Relaxed structures from a DFT study of Al on Zr's site next to W on Hf's site in HfZrO4 (Pc)

They can include metastable forms and reference structures, such as a clean host or a free molecule. Learned potentials proposed many of the starting structures, and made any amorphous part.

A periodic cell (AlHf23O96WZr23, charge +1), relaxed in HSE06:
144
Lattice="-5.2703 -10.0914 5.0721 -5.2277 5.0457 -10.1443 5.2845 -5.0457 -10.1443" pbc="T T T"
Zr -0.121 -1.184 -17.743
O -1.386 0.185 -16.478
O -1.359 -4.858 -16.445
O -0.687 -2.218 -15.959
Hf 0.213 -3.905 -15.193
Hf -2.403 -1.185 -15.224
Hf -2.338 -6.225 -15.134
O -3.786 -0.164 -13.973
O -3.72 -5.186 -13.932
O -0.933 -5.056 -13.891
O -1.162 0.152 -13.932
O -1.859 -2.236 -13.455
O -4.52 -7.896 -13.405
O -4.511 -2.852 -13.398
O 0.766 -2.883 -13.43
O -1.867 -7.248 -13.346
Zr -5.38 -6.229 -12.655
Zr 2.533 -3.863 -12.663
Zr -0.111 -1.21 -12.671
Zr -2.737 1.177 -12.67
Zr -2.76 -8.91 -12.645
Zr -2.721 -3.867 -12.634
Al -0.314 -6.358 -12.513
O 1.153 -5.307 -11.597
O -4.038 -10.278 -11.384
O -1.405 -9.942 -11.384
O -4.035 -5.226 -11.382
O -1.404 -4.934 -11.419
O 3.872 -4.877 -11.425
O -4.009 -0.182 -11.42
O -1.38 0.172 -11.381
O -3.344 -7.915 -10.852
O -0.707 -7.251 -10.885
O -5.962 -7.243 -10.872
O 1.926 -2.897 -10.876
O -5.942 -2.178 -10.873
O -0.71 -2.236 -10.903
O -3.343 2.208 -10.896
O -3.31 -2.865 -10.848
Hf 2.811 -6.225 -10.176
Hf 0.188 -3.956 -10.243
Hf -5.071 1.171 -10.173
Hf -2.45 -11.287 -10.133
Hf -5.072 -8.919 -10.123
Hf 0.172 -8.906 -10.131
Hf -2.443 -6.246 -10.144
Hf -5.068 -3.86 -10.129
Hf -2.418 -1.184 -10.123
O 1.429 -5.229 -8.953
O -3.806 -10.279 -8.86
O -1.184 -9.917 -8.863
O -3.796 -5.236 -8.856
O -1.192 -4.86 -8.89
O 4.069 -4.867 -8.891
O -3.81 -0.17 -8.897
O -6.435 0.193 -8.877
O -6.393 -4.868 -8.842
O -1.154 0.178 -8.831
O -1.876 -12.297 -8.362
O 3.344 -7.221 -8.369
O 0.709 -2.877 -8.374
O -7.14 -2.179 -8.367
O -4.538 2.188 -8.382
O -4.538 -7.907 -8.329
O 0.713 -7.911 -8.328
O -7.141 -7.235 -8.34
O -1.904 -7.226 -8.337
O -4.495 -2.852 -8.33
O -1.89 -2.175 -8.319
Zr -2.743 -3.885 -7.66
Zr -0.124 -11.245 -7.582
Zr -2.774 -8.904 -7.593
Zr 2.489 -8.904 -7.592
Zr -5.374 -6.212 -7.554
Zr -0.145 -6.236 -7.607
Zr 2.475 -3.869 -7.637
Zr -7.973 -3.835 -7.557
Zr -5.399 -1.181 -7.624
Zr -0.098 -1.216 -7.613
Zr -2.807 1.203 -7.62
O 1.229 -5.218 -6.365
O -4.023 -10.279 -6.314
O 1.23 -10.262 -6.31
O -1.404 -9.899 -6.314
O -9.287 -5.213 -6.316
O -4.027 -5.07 -6.288
O -6.664 -4.876 -6.293
O -1.401 -4.805 -6.33
O -4.006 -0.235 -6.342
O -1.523 0.08 -6.272
O -5.951 -2.224 -5.851
O -3.359 2.196 -5.852
O -0.72 -12.29 -5.806
O 1.905 -7.881 -5.813
O -3.36 -7.843 -5.817
O -5.97 -7.238 -5.786
O -0.717 -7.203 -5.786
O -8.565 -2.844 -5.75
O 1.88 -2.814 -5.843
O -3.25 -2.632 -5.704
O -0.728 -2.115 -5.709
Hf 0.196 -13.944 -5.051
Hf -2.44 -11.28 -5.064
Hf -5.065 -8.911 -5.058
Hf 0.198 -8.896 -5.052
Hf -7.709 -6.226 -5.057
Hf -2.445 -6.179 -5.051
Hf 0.201 -3.881 -5.067
W -2.397 -1.149 -5.08
Hf -5.12 -3.802 -4.936
O -3.501 -0.088 -4.023
O -3.805 -10.267 -3.792
O -1.171 -9.92 -3.792
O -9.078 -5.221 -3.789
O -3.815 -5.14 -3.772
O -6.446 -4.868 -3.776
O -1.192 -4.836 -3.805
O -1.083 0.121 -3.845
O -1.953 -2.11 -3.431
O -1.924 -12.274 -3.271
O -4.53 -7.888 -3.283
O -7.174 -7.232 -3.277
O -1.927 -7.212 -3.28
O 0.719 -2.854 -3.291
O -4.589 -2.72 -3.187
Zr -2.774 -8.898 -2.524
Zr -5.411 -6.242 -2.507
Zr -0.162 -6.22 -2.539
Zr -2.837 -3.779 -2.5
Zr -0.084 -1.17 -2.531
O -4.06 -5.21 -1.253
O -1.428 -4.851 -1.273
O -4.082 -10.233 -1.249
O -1.432 -9.904 -1.236
O -6 -7.29 -0.753
O -0.767 -2.226 -0.822
O -3.338 -7.865 -0.738
O -3.349 -2.878 -0.687
Hf -2.446 -11.275 0.023
Hf -2.454 -6.187 -0.002
Hf -5.02 -8.869 0.053
O -3.76 -10.24 1.296
O -3.831 -5.221 1.281
O -4.531 -7.894 1.828

A periodic cell (AlHf23O96WZr23, net moment 1 μB), relaxed in HSE06:
144
Lattice="-5.2703 -10.0914 5.0721 -5.2277 5.0457 -10.1443 5.2845 -5.0457 -10.1443" pbc="T T T"
Zr -0.09 -1.19 -17.743
O -1.324 -4.84 -16.492
O -1.366 0.124 -16.471
O -0.651 -2.297 -15.866
Hf -2.354 -6.189 -15.166
W 0.225 -3.917 -15.17
Hf -2.414 -1.193 -15.191
O -1.196 -4.621 -14.094
O -3.794 -0.172 -13.973
O -3.783 -5.221 -13.926
O -1.159 0.19 -13.946
O 0.705 -2.835 -13.534
O -4.481 -7.891 -13.401
O -4.525 -2.867 -13.404
O -1.787 -7.108 -13.312
O -1.938 -2.108 -13.349
Zr -2.725 -8.859 -12.662
Zr -5.378 -6.217 -12.67
Zr -2.725 -3.86 -12.67
Zr 2.504 -3.893 -12.702
Zr -0.133 -1.181 -12.678
Zr -2.746 1.184 -12.681
Al -0.219 -6.487 -12.333
O 1.171 -5.362 -11.558
O -1.349 -4.988 -11.498
O -4.012 -10.27 -11.396
O -1.392 -9.917 -11.384
O -4.012 -5.229 -11.387
O 3.854 -4.868 -11.408
O -4.002 -0.19 -11.415
O -1.376 0.184 -11.399
O -3.319 -7.902 -10.858
O -5.951 -7.247 -10.877
O 1.905 -2.898 -10.923
O -5.944 -2.186 -10.872
O -0.706 -2.241 -10.9
O -3.325 2.206 -10.891
O -0.692 -7.287 -10.781
O -3.302 -2.883 -10.844
Hf 2.825 -6.239 -10.163
Hf 0.194 -3.951 -10.231
Hf -5.052 1.171 -10.16
Hf -2.448 -11.28 -10.129
Hf 0.201 -8.967 -10.097
Hf -5.055 -8.914 -10.132
Hf -2.446 -6.216 -10.138
Hf -5.058 -3.866 -10.133
Hf -2.417 -1.186 -10.145
O -3.803 -10.257 -8.866
O -1.182 -9.935 -8.852
O -3.808 -5.226 -8.855
O 1.443 -5.237 -8.942
O -6.424 -4.864 -8.861
O -1.188 -4.864 -8.917
O 4.093 -4.877 -8.874
O -3.801 -0.18 -8.881
O -6.434 0.186 -8.894
O -1.167 0.168 -8.88
O 0.732 -2.882 -8.389
O -4.528 2.197 -8.382
O -1.915 -12.289 -8.338
O -4.54 -7.904 -8.329
O 0.712 -7.934 -8.295
O -7.156 -7.223 -8.335
O -1.923 -7.219 -8.32
O 3.353 -7.215 -8.317
O -4.534 -2.86 -8.338
O -7.159 -2.171 -8.343
O -1.909 -2.174 -8.331
Zr -0.132 -11.283 -7.577
Zr -2.771 -8.903 -7.584
Zr 2.495 -8.903 -7.593
Zr -5.389 -6.214 -7.573
Zr -0.158 -6.237 -7.614
Zr -2.779 -3.853 -7.597
Zr 2.482 -3.883 -7.622
Zr -8.007 -3.845 -7.58
Zr -5.402 -1.168 -7.62
Zr -0.123 -1.21 -7.618
Zr -2.78 1.192 -7.603
O 1.225 -5.234 -6.365
O -4.031 -10.287 -6.319
O 1.246 -10.274 -6.312
O -1.406 -9.92 -6.314
O -9.286 -5.21 -6.315
O -4.04 -5.192 -6.294
O -6.658 -4.85 -6.305
O -1.405 -4.862 -6.349
O -4.077 -0.127 -6.341
O -1.408 0.185 -6.337
O -0.718 -12.292 -5.788
O -3.345 -7.888 -5.79
O 1.926 -7.902 -5.781
O -5.969 -7.23 -5.779
O -0.716 -7.23 -5.788
O 1.931 -2.862 -5.82
O -8.571 -2.832 -5.75
O -3.343 -2.824 -5.784
O -5.967 -2.174 -5.807
O -0.693 -2.198 -5.814
O -3.389 2.19 -5.815
Hf 0.2 -13.952 -5.05
Hf -2.456 -11.294 -5.07
Hf -5.072 -8.913 -5.061
Hf 0.187 -8.913 -5.059
Hf -7.701 -6.212 -5.058
Hf -2.454 -6.196 -5.058
Hf 0.19 -3.88 -5.085
Hf -2.413 -1.168 -5.075
Hf -5.069 -3.795 -4.995
O -3.736 0.03 -4.002
O -3.811 -10.269 -3.8
O -1.196 -9.921 -3.801
O -9.064 -5.207 -3.783
O -3.824 -5.157 -3.775
O -1.192 -4.856 -3.82
O -6.451 -4.832 -3.776
O -1.143 0.166 -3.801
O -1.909 -12.294 -3.282
O -4.548 -7.899 -3.263
O -7.178 -7.217 -3.263
O -1.933 -7.214 -3.264
O 0.714 -2.863 -3.287
O -1.921 -2.146 -3.27
O -4.569 -2.736 -3.152
Zr -2.781 -8.906 -2.526
Zr -5.417 -6.222 -2.515
Zr -0.161 -6.22 -2.544
Zr -2.81 -3.799 -2.501
Zr -0.128 -1.181 -2.527
O -4.041 -10.278 -1.256
O -1.412 -9.911 -1.252
O -1.41 -4.858 -1.276
O -4.044 -5.248 -1.241
O -3.348 -7.901 -0.719
O -5.998 -7.249 -0.722
O -0.726 -2.2 -0.742
O -3.331 -2.908 -0.648
Hf -2.454 -11.272 0.011
Hf -5.074 -8.916 0.008
Hf -2.452 -6.212 -0.007
O -3.808 -10.261 1.281
O -3.828 -5.241 1.289
O -4.559 -7.913 1.824

A periodic cell (AlHf23O96WZr23, charge -1, net moment 2 μB), relaxed in HSE06:
144
Lattice="-5.2703 -10.0914 5.0721 -5.2277 5.0457 -10.1443 5.2845 -5.0457 -10.1443" pbc="T T T"
Zr -0.114 -1.185 -17.725
O -1.361 -4.851 -16.479
O -1.393 0.157 -16.452
O -0.678 -2.198 -15.932
Hf -2.39 -6.204 -15.218
Hf 0.234 -3.868 -15.204
Hf -2.43 -1.196 -15.197
O -3.6 -5.038 -14.099
O -1.065 -4.89 -13.939
O -3.782 -0.167 -13.93
O -1.164 0.179 -13.926
O -1.869 -7.211 -13.417
O 0.756 -2.855 -13.402
O -4.505 -2.822 -13.421
O -1.878 -2.191 -13.418
O -4.557 -7.743 -13.348
Zr -0.093 -6.23 -12.666
Zr -2.748 -3.889 -12.686
Zr -0.117 -1.181 -12.663
Zr -2.755 1.184 -12.664
Zr -2.803 -8.818 -12.645
Zr 2.527 -3.841 -12.649
Al -5.583 -6.352 -12.505
O -4.116 -5.31 -11.551
O -4.04 -10.261 -11.385
O -1.399 -9.897 -11.415
O 1.239 -5.214 -11.382
O -1.396 -4.874 -11.402
O 3.862 -4.865 -11.378
O -4.013 -0.195 -11.39
O -1.4 0.173 -11.388
O -6.003 -7.268 -10.908
O -0.712 -7.246 -10.882
O -3.335 -2.9 -10.856
O -5.972 -2.239 -10.904
O -0.702 -2.203 -10.863
O -3.325 2.209 -10.872
O -3.329 -7.924 -10.812
O 1.944 -2.839 -10.838
Hf 0.197 -8.913 -10.156
Hf -2.447 -6.224 -10.165
Hf -5.063 -3.942 -10.219
Hf -2.434 -11.246 -10.149
Hf -5.093 -8.904 -10.129
Hf 2.827 -6.212 -10.119
Hf 0.208 -3.866 -10.119
Hf -2.432 -1.202 -10.135
Hf -5.054 1.179 -10.137
O -3.804 -10.267 -8.862
O -1.18 -9.898 -8.872
O -3.831 -5.236 -8.931
O -6.471 -4.86 -8.891
O -1.183 -4.869 -8.875
O -3.791 -0.174 -8.87
O -6.418 0.164 -8.882
O -1.162 0.166 -8.87
O 1.463 -5.206 -8.848
O 4.091 -4.864 -8.846
O -1.905 -12.263 -8.357
O 0.72 -7.896 -8.376
O -7.162 -7.23 -8.422
O -4.544 -2.884 -8.367
O -4.554 -7.911 -8.324
O -1.923 -7.214 -8.337
O 3.358 -7.234 -8.342
O 0.726 -2.849 -8.328
O -7.171 -2.172 -8.33
O -1.906 -2.181 -8.33
O -4.522 2.196 -8.35
Zr -0.143 -11.266 -7.617
Zr -2.772 -8.904 -7.59
Zr 2.478 -8.909 -7.602
Zr -5.405 -6.223 -7.612
Zr -0.137 -6.233 -7.582
Zr -8.04 -3.858 -7.596
Zr -2.777 -3.866 -7.624
Zr 2.502 -3.829 -7.552
Zr -5.38 -1.205 -7.607
Zr -0.12 -1.178 -7.584
Zr -2.758 1.184 -7.601
O 1.218 -10.275 -6.375
O -4.034 -5.227 -6.361
O -4.037 -10.264 -6.314
O -1.405 -9.898 -6.296
O -9.298 -5.196 -6.295
O 1.209 -5.193 -6.306
O -6.662 -4.865 -6.343
O -1.41 -4.854 -6.332
O -4.013 -0.182 -6.326
O -1.384 0.196 -6.323
O 1.9 -7.865 -5.858
O -0.717 -12.293 -5.842
O -3.353 -7.886 -5.801
O -5.991 -7.243 -5.827
O -0.707 -7.243 -5.8
O -3.326 -2.852 -5.812
O -8.587 -2.841 -5.78
O -5.939 -2.199 -5.816
O -0.708 -2.178 -5.792
O -3.33 2.208 -5.814
O 1.906 -2.817 -5.747
Hf -5.069 -8.906 -5.06
Hf -7.711 -6.19 -5.053
Hf -2.426 -6.228 -5.078
Hf -5.064 -3.874 -5.076
Hf -2.434 -1.174 -5.062
Hf 0.186 -13.879 -4.981
Hf -2.385 -11.27 -5.007
Hf 0.196 -8.959 -5.021
Hf 0.188 -3.844 -5.045
O -3.779 -10.248 -3.792
O -9.069 -5.151 -3.77
O -3.808 -5.226 -3.819
O -6.434 -4.87 -3.819
O -1.191 -4.878 -3.799
O -3.77 -0.164 -3.786
O -1.171 0.185 -3.788
O -1.056 -10.029 -3.719
O -4.547 -7.913 -3.258
O -1.91 -7.264 -3.296
O -7.177 -7.225 -3.28
O -4.532 -2.864 -3.288
O -1.907 -2.185 -3.272
O -1.89 -12.278 -3.226
O 0.694 -2.879 -3.218
Zr -2.737 -8.939 -2.506
Zr -5.411 -6.226 -2.536
Zr -0.152 -6.234 -2.531
Zr -2.775 -3.864 -2.536
Zr -0.149 -1.169 -2.5
O -4.039 -5.226 -1.274
O -1.415 -4.871 -1.253
O -4.016 -10.294 -1.239
O -1.433 -10.01 -1.244
O -3.343 -7.91 -0.727
O -5.973 -7.228 -0.723
O -3.361 -2.835 -0.747
O -0.732 -2.196 -0.712
W -2.43 -11.254 0.047
Hf -5.074 -8.921 0.002
Hf -2.451 -6.23 0.005
O -3.835 -5.219 1.242
O -3.835 -10.303 1.278
O -4.556 -7.909 1.793

A periodic cell (AlHf23O96WZr23, charge +1), relaxed in DD-r2SCAN (20.5% exact exchange):
144
Lattice="-5.2573 -10.0683 5.0593 -5.2122 5.0342 -10.1186 5.2723 -5.0342 -10.1186" pbc="T T T"
Zr -0.116 -1.184 -17.7
O -1.341 -4.847 -16.406
O -1.371 0.184 -16.437
O -0.678 -2.213 -15.906
Hf 0.216 -3.901 -15.154
Hf -2.395 -1.184 -15.187
Hf -2.33 -6.212 -15.099
O -3.718 -5.188 -13.9
O -0.942 -5.033 -13.856
O -3.782 -0.175 -13.94
O -1.164 0.156 -13.901
O -4.513 -7.894 -13.364
O -4.503 -2.862 -13.356
O 0.76 -2.89 -13.387
O -1.86 -2.222 -13.412
O -1.864 -7.22 -13.3
Zr -2.748 -8.892 -12.616
Zr -5.361 -6.216 -12.627
Zr -2.705 -3.869 -12.608
Zr 2.529 -3.861 -12.633
Zr -0.108 -1.209 -12.641
Zr -2.726 1.169 -12.639
Al -0.312 -6.347 -12.475
O 1.159 -5.307 -11.566
O -4.016 -10.262 -11.358
O -1.39 -9.92 -11.357
O -4.012 -5.223 -11.355
O -1.388 -4.931 -11.392
O 3.872 -4.867 -11.396
O -3.987 -0.191 -11.39
O -1.366 0.17 -11.352
O -0.702 -2.232 -10.864
O -3.328 2.195 -10.856
O -3.328 -7.906 -10.813
O -5.941 -7.228 -10.835
O -0.7 -7.237 -10.849
O -3.293 -2.869 -10.811
O 1.927 -2.9 -10.837
O -5.921 -2.174 -10.835
Hf 2.803 -6.212 -10.152
Hf 0.189 -3.953 -10.217
Hf -2.441 -11.263 -10.11
Hf -5.056 -8.905 -10.1
Hf 0.173 -8.894 -10.107
Hf -2.436 -6.234 -10.119
Hf -5.051 -3.858 -10.107
Hf -2.41 -1.184 -10.1
Hf -5.056 1.163 -10.148
O 1.419 -5.229 -8.932
O 4.053 -4.854 -8.873
O -1.193 -4.846 -8.873
O -3.804 -0.179 -8.876
O -6.424 0.196 -8.859
O -3.801 -10.267 -8.842
O -1.187 -9.892 -8.845
O -3.792 -5.235 -8.837
O -6.383 -4.853 -8.825
O -1.156 0.181 -8.812
O -4.532 2.168 -8.351
O -1.877 -12.263 -8.334
O -4.532 -7.903 -8.3
O 0.705 -7.909 -8.297
O -7.128 -7.211 -8.311
O -1.904 -7.202 -8.307
O 3.33 -7.198 -8.339
O -4.489 -2.859 -8.303
O 0.7 -2.885 -8.345
O -7.128 -2.167 -8.338
O -1.891 -2.163 -8.289
Zr -0.121 -11.224 -7.565
Zr -2.764 -8.889 -7.577
Zr 2.486 -8.889 -7.575
Zr -0.141 -6.224 -7.59
Zr -2.735 -3.879 -7.641
Zr 2.472 -3.865 -7.619
Zr -5.383 -1.181 -7.608
Zr -0.096 -1.216 -7.595
Zr -2.793 1.197 -7.604
Zr -5.357 -6.2 -7.538
Zr -7.951 -3.832 -7.542
O -4.003 -10.264 -6.299
O 1.24 -10.249 -6.294
O -1.39 -9.877 -6.3
O -9.253 -5.209 -6.302
O 1.235 -5.213 -6.348
O -4.007 -5.068 -6.272
O -6.636 -4.863 -6.278
O -1.388 -4.796 -6.316
O -3.978 -0.252 -6.322
O -1.508 0.081 -6.256
O -0.713 -12.264 -5.781
O 1.905 -7.871 -5.788
O -3.347 -7.833 -5.793
O -5.95 -7.221 -5.762
O -0.71 -7.187 -5.759
O 1.876 -2.814 -5.819
O -5.933 -2.217 -5.828
O -3.346 2.182 -5.827
O -8.538 -2.846 -5.724
O -3.239 -2.641 -5.68
O -0.726 -2.111 -5.683
Hf -2.433 -11.257 -5.053
Hf 0.2 -3.878 -5.055
W -2.397 -1.145 -5.071
Hf 0.196 -13.92 -5.042
Hf -5.051 -8.897 -5.048
Hf 0.198 -8.882 -5.042
Hf -7.687 -6.212 -5.047
Hf -2.439 -6.166 -5.04
Hf -5.103 -3.797 -4.929
O -3.503 -0.099 -4.01
O -3.801 -10.255 -3.787
O -1.175 -9.894 -3.788
O -9.06 -5.22 -3.785
O -3.811 -5.137 -3.765
O -6.434 -4.851 -3.772
O -1.197 -4.82 -3.799
O -1.093 0.125 -3.838
O -1.954 -2.099 -3.414
O -1.925 -12.239 -3.255
O -4.524 -7.884 -3.269
O -7.161 -7.208 -3.263
O -1.928 -7.188 -3.264
O 0.711 -2.863 -3.273
O -4.584 -2.718 -3.174
Zr -2.764 -8.883 -2.521
Zr -5.394 -6.227 -2.505
Zr -0.159 -6.209 -2.535
Zr -2.825 -3.773 -2.496
Zr -0.086 -1.171 -2.529
O -4.041 -5.207 -1.25
O -1.416 -4.842 -1.272
O -4.063 -10.218 -1.247
O -1.419 -9.882 -1.236
O -0.763 -2.222 -0.81
O -3.327 -7.855 -0.726
O -5.982 -7.275 -0.745
O -3.336 -2.88 -0.673
Hf -2.44 -11.249 0.02
Hf -5.011 -8.857 0.048
Hf -2.449 -6.175 -0.006
O -3.76 -10.229 1.287
O -3.829 -5.221 1.273
O -4.528 -7.893 1.83

A periodic cell (AlHf23O96WZr23, net moment 1 μB), relaxed in DD-r2SCAN (20.5% exact exchange):
144
Lattice="-5.2573 -10.0683 5.0593 -5.2122 5.0342 -10.1186 5.2723 -5.0342 -10.1186" pbc="T T T"
Zr -0.086 -1.188 -17.698
O -1.309 -4.825 -16.448
O -1.352 0.129 -16.428
O -0.646 -2.287 -15.814
Hf -2.407 -1.189 -15.154
Hf -2.346 -6.175 -15.126
W 0.226 -3.912 -15.129
O -1.201 -4.605 -14.059
O -3.78 -5.218 -13.893
O -3.791 -0.18 -13.939
O -1.162 0.195 -13.913
O 0.7 -2.84 -13.486
O -4.477 -7.885 -13.356
O -4.519 -2.873 -13.359
O -1.785 -7.081 -13.267
O -1.938 -2.096 -13.306
Zr 2.497 -3.888 -12.669
Zr -2.716 -8.839 -12.631
Zr -5.362 -6.202 -12.639
Zr -2.716 -3.854 -12.637
Zr -0.13 -1.177 -12.646
Zr -2.737 1.179 -12.648
Al -0.214 -6.473 -12.297
O 1.177 -5.358 -11.525
O -1.334 -4.976 -11.469
O -3.992 -10.251 -11.367
O -1.379 -9.891 -11.355
O -3.992 -5.221 -11.358
O 3.854 -4.854 -11.377
O -3.982 -0.194 -11.384
O -1.363 0.186 -11.369
O 1.905 -2.898 -10.881
O -0.701 -2.233 -10.861
O -3.306 -7.889 -10.817
O -5.931 -7.227 -10.836
O -3.289 -2.882 -10.803
O -5.924 -2.178 -10.831
O -3.311 2.196 -10.849
O -0.684 -7.265 -10.744
Hf 0.194 -3.945 -10.203
Hf -2.44 -11.252 -10.103
Hf -5.042 -8.897 -10.107
Hf 0.201 -8.948 -10.072
Hf -2.439 -6.201 -10.114
Hf 2.817 -6.223 -10.137
Hf -5.045 -3.86 -10.107
Hf -2.411 -1.182 -10.119
Hf -5.039 1.166 -10.134
O 1.431 -5.235 -8.919
O 4.074 -4.859 -8.854
O -1.193 -4.845 -8.897
O -3.797 -0.188 -8.861
O -6.424 0.192 -8.873
O -1.172 0.175 -8.858
O -3.8 -10.242 -8.846
O -1.186 -9.905 -8.833
O -3.805 -5.223 -8.836
O -6.415 -4.847 -8.841
O 0.722 -2.887 -8.356
O -1.917 -12.252 -8.306
O -4.535 -7.899 -8.297
O 0.702 -7.929 -8.263
O -7.145 -7.196 -8.303
O -1.924 -7.193 -8.29
O 3.336 -7.188 -8.285
O -4.529 -2.865 -8.307
O -7.147 -2.156 -8.312
O -1.911 -2.158 -8.3
O -4.522 2.179 -8.35
Zr -0.131 -11.257 -7.558
Zr -2.762 -8.885 -7.565
Zr 2.49 -8.886 -7.574
Zr -5.373 -6.199 -7.554
Zr -0.155 -6.222 -7.595
Zr 2.477 -3.877 -7.602
Zr -7.984 -3.839 -7.56
Zr -2.769 -3.847 -7.58
Zr -5.385 -1.165 -7.601
Zr -0.122 -1.206 -7.597
Zr -2.77 1.186 -7.585
O -4.012 -10.268 -6.302
O 1.253 -10.256 -6.295
O -1.394 -9.894 -6.298
O -9.252 -5.203 -6.298
O -4.02 -5.185 -6.278
O 1.232 -5.228 -6.346
O -6.63 -4.835 -6.287
O -1.392 -4.848 -6.332
O -4.056 -0.133 -6.323
O -1.396 0.187 -6.319
O -0.712 -12.26 -5.759
O -3.332 -7.874 -5.763
O 1.924 -7.889 -5.754
O -5.95 -7.21 -5.75
O -0.711 -7.21 -5.759
O 1.928 -2.86 -5.791
O -3.33 -2.823 -5.757
O -5.948 -2.166 -5.782
O -0.688 -2.19 -5.786
O -3.377 2.179 -5.785
O -8.544 -2.832 -5.721
Hf -2.45 -11.267 -5.057
Hf 0.188 -3.874 -5.071
Hf -2.41 -1.164 -5.061
Hf 0.198 -13.924 -5.038
Hf -5.058 -8.895 -5.048
Hf 0.187 -8.897 -5.046
Hf -7.681 -6.196 -5.044
Hf -2.448 -6.18 -5.044
Hf -5.057 -3.789 -4.984
O -3.738 0.015 -3.986
O -3.809 -10.254 -3.793
O -1.201 -9.891 -3.793
O -9.048 -5.203 -3.777
O -3.822 -5.153 -3.767
O -6.441 -4.814 -3.769
O -1.199 -4.836 -3.811
O -1.15 0.173 -3.793
O -1.913 -12.255 -3.262
O 0.704 -2.868 -3.267
O -1.924 -2.13 -3.251
O -4.544 -7.892 -3.245
O -7.168 -7.19 -3.243
O -1.936 -7.186 -3.245
O -4.565 -2.737 -3.134
Zr -2.773 -8.888 -2.52
Zr -5.402 -6.207 -2.51
Zr -0.16 -6.205 -2.538
Zr -2.802 -3.793 -2.496
Zr -0.128 -1.177 -2.521
O -4.024 -10.259 -1.252
O -1.399 -4.844 -1.271
O -1.402 -9.885 -1.247
O -4.026 -5.239 -1.238
O -3.337 -7.887 -0.705
O -5.98 -7.229 -0.707
O -0.722 -2.191 -0.726
O -3.318 -2.907 -0.632
Hf -2.449 -11.245 0.011
Hf -5.062 -8.899 0.009
Hf -2.447 -6.197 -0.007
O -3.807 -10.246 1.275
O -3.827 -5.238 1.283
O -4.555 -7.907 1.831
